DFT results

TiSi2 [Fddd], off-center P on Ti's site, with a the shortest axis and c the longest
functional: DFT (PBEsol)
remark: not checked against measurements
formation energy above that of the most favorable P site, at the Ti-rich extreme where the formation energy of a native defect falls to zero: 5.81 eV
formation energy above that of the most favorable P site, at the Si-rich extreme where the formation energy of a native defect falls to zero: 0.52 eV
relative formation energy of P (most stable site = 0) at chemical potentials midway between the two limits: 3.16 eV

MoSi2 (molybdenum disilicide) [I4/mmm], silicon-site phosphorus (P(Si))
functional: RPBE
remark: not checked against measurements
formation energy above that of the most favorable P site, at the Mo-rich extreme where the formation energy of a native defect falls to zero: 0.00 eV
formation energy above that of the most favorable P site, at the Si-rich extreme where the formation energy of a native defect falls to zero: 0.00 eV
relative formation energy of P (most stable site = 0) at chemical potentials midway between the two limits: 0.00 eV

RuAl (ruthenium aluminide) [Pm-3m], aluminum-site phosphorus (P(Al))
functional: r2SCAN meta-GGA
remark: not checked against measurements
formation energy above that of the most favorable P site, at the Ru-rich extreme where the formation energy of a native defect falls to zero: 0.00 eV
formation energy above that of the most favorable P site, at the Al-rich extreme where the formation energy of a native defect falls to zero: 0.00 eV
relative formation energy of P (most stable site = 0) at chemical potentials midway between the two limits: 0.00 eV